{"formula": "gaseous NbCl4(NEtMe)⁺", "case": "doublet, cation of: tetrachloro(ethylmethylamido)niobium", "xc": "ωB97X-D3(BJ)", "remark": "the ion is at best metastable", "∠(Cl–Nb–N)_max [deg]": 130}